When KCmSe2 (#166) is calculated with r2SCAN+rVV10, the mean Bader effective charge Q_B of K is 0.80 e, the average QTAIM charge on Cm is 1.78 e and the mean Bader effective charge Q_B of Se is -1.29 e.
We ran r2SCAN+rVV10 on HgGaAlSe2S2 (#5) and found that its mean Bader effective charge Q_B of Hg is 0.51 e, its mean Bader effective charge Q_B of Ga is 1.21 e, its mean Bader effective charge Q_B of Al is 2.28 e, its mean Bader effective charge Q_B of Se is -0.92 e and its mean Bader effective charge Q_B of S is -1.08 e.
We ran r²SCAN on Er3NiSi3 (C2/m) and found that its mean Bader effective charge Q_B of Er is 1.46 e, its mean Bader effective charge Q_B of Ni is -0.72 e and its mean Bader effective charge Q_B of Si is -1.22 e.
When BaLa4S5 (#12) is calculated with r2SCAN+rVV10, the mean Bader effective charge Q_B of Ba is 1.27 e, the mean Bader effective charge Q_B of La is 1.62 e and the mean Bader effective charge Q_B of S is -1.55 e.
We ran r²SCAN on Zn7GaAl4 (#164) and found that its mean Bader effective charge Q_B of Zn is -0.28 e, its mean Bader effective charge Q_B of Ga is -0.07 e and its mean Bader effective charge Q_B of Al is 0.50 e.
When Ba5Ga2As6 (Pbam) is calculated with r2SCAN+rVV10, the mean Bader effective charge Q_B of Ba is 1.31 e, the mean Bader effective charge Q_B of Ga is 0.47 e and the mean Bader effective charge Q_B of As is -1.25 e.
We ran r2SCAN+U on Rb4CuGe2O7 (P-1) and found that its mean Bader effective charge Q_B of Rb is 0.86 e, its mean Bader effective charge Q_B of Cu is 1.06 e, its mean Bader effective charge Q_B of Ge is 2.38 e and its mean Bader effective charge Q_B of O is -1.32 e.
When ZrRu3B2 (#191) is calculated with r²SCAN, the mean Bader effective charge Q_B of Zr is 1.62 e, the mean Bader effective charge Q_B of Ru is -0.38 e and the mean Bader effective charge Q_B of B is -0.24 e.
We ran r2SCAN+rVV10 on C4H12Cu3N20 (P-1) and found that its mean Bader effective charge Q_B of Cu is 1.12 e, its mean Bader effective charge Q_B of C is 0.31 e, its mean Bader effective charge Q_B of N is -0.30 e and its mean Bader effective charge Q_B of H is 0.11 e.
When La6PtAs2 (#189) is calculated with r2SCAN+rVV10, the mean Bader effective charge Q_B of La is 0.95 e, the mean Bader effective charge Q_B of Pt is -2.14 e and the mean Bader effective charge Q_B of As is -1.78 e.
We ran r2SCAN+rVV10 on YbAgSe2 (P212121) and found that its mean Bader effective charge Q_B of Ag is 0.34 e, its mean Bader effective charge Q_B of Yb is 1.73 e and its mean Bader effective charge Q_B of Se is -1.03 e.
We ran r²SCAN on Ta3Ru4Sn (#47) and found that its mean Bader effective charge Q_B of Ta is 1.25 e, its mean Bader effective charge Q_B of Ru is -1.04 e and its mean Bader effective charge Q_B of Sn is 0.41 e.
When K3Be2PaO6 (#164) is calculated with r²SCAN, the mean Bader effective charge Q_B of K is 0.84 e, the mean Bader effective charge Q_B of Be is 1.74 e, the mean Bader effective charge Q_B of Pa is 2.96 e and the mean Bader effective charge Q_B of O is -1.49 e.
We ran r2SCAN+rVV10 on CsPaOSe2 (#11) and found that its mean Bader effective charge Q_B of Cs is 0.84 e, its mean Bader effective charge Q_B of Pa is 2.44 e, its mean Bader effective charge Q_B of O is -1.11 e and its mean Bader effective charge Q_B of Se is -1.08 e.
When MgHgS2 (#26) is calculated with r²SCAN, the mean Bader effective charge Q_B of Mg is 1.68 e, the mean Bader effective charge Q_B of Hg is 0.60 e and the mean Bader effective charge Q_B of S is -1.14 e.
We ran r2SCAN+U on V2O3 (#61) and found that its mean Bader effective charge Q_B of V is 1.94 e and its mean Bader effective charge Q_B of O is -1.29 e.
When AgSb2F11 (#140) is calculated with r²SCAN, the mean Bader effective charge Q_B of Ag is 0.91 e, the mean Bader effective charge Q_B of Sb is 3.39 e and the mean Bader effective charge Q_B of F is -0.70 e.
When CaMnO(BO3) (#62) is calculated with r2SCAN+U, the mean Bader effective charge Q_B of Ca is 1.63 e, the mean Bader effective charge Q_B of Mn is 1.84 e, the mean Bader effective charge Q_B of B is 2.41 e and the mean Bader effective charge Q_B of O is -1.47 e.
When CmPSe4 (#2) is calculated with r2SCAN+rVV10, the average QTAIM charge on Cm is 1.78 e, the mean Bader effective charge Q_B of P is 0.51 e and the mean Bader effective charge Q_B of Se is -0.57 e.
When MgWRu2 (#225) is calculated with r²SCAN, the mean Bader effective charge Q_B of Mg is 1.60 e, the mean Bader effective charge Q_B of W is 0.61 e and the mean Bader effective charge Q_B of Ru is -1.11 e.
When Y2Ni3ZnSi4 (#115) is calculated with r²SCAN, the mean Bader effective charge Q_B of Y is 1.72 e, the mean Bader effective charge Q_B of Ni is -0.88 e, the mean Bader effective charge Q_B of Zn is -0.04 e and the mean Bader effective charge Q_B of Si is -0.19 e.
When Mg2ZrZn (#47) is calculated with r²SCAN, the mean Bader effective charge Q_B of Zr is -0.06 e and the mean Bader effective charge Q_B of Zn is -1.99 e.
We ran r²SCAN on YNb2Pd9 (#139) and found that its mean Bader effective charge Q_B of Y is 1.72 e, its mean Bader effective charge Q_B of Nb is 1.51 e and its mean Bader effective charge Q_B of Pd is -0.53 e.
We ran r²SCAN on Zr4InSnN2 (#187) and found that its mean Bader effective charge Q_B of Zr is 1.49 e, its mean Bader effective charge Q_B of In is -0.97 e, its mean Bader effective charge Q_B of Sn is -1.03 e and its mean Bader effective charge Q_B of N is -1.98 e.